First-principles data

the Ta2MoCo (110) surface (space group Fm-3m) (6.7 Å thick film) was studied in DFT-PBE, where its DOS within ~0.2 eV of EF equals 1.003 states/eV per atom, its spin polarization P close to the Fermi level equals -0.89 % and its max. atomic spin moment ms equals 1.113 μ_B.
Within DFT-PBEsol, Sb_S in manganous sulfide (space group R-3m) (substituted fraction x = 1/14) is found to have a lattice parameter a of 3.557 Å, a c of 8.720 Å and an average distance from the dopant site to its 6 nearest neighbors of 2.721 Å.
Within DFT (LDA), LaCo2Ge (space group R-3m) is found to have a volume per atom of 17 A^3/atom.
the fcc hafnium metal (110) surface (9.4 Å thick film) was studied in DFT-PBEsol, where its vacuum work function equals 3.4 eV. When Hf (hcp, P63/mmc) is measured, the work function is 3.9 eV (photoemission).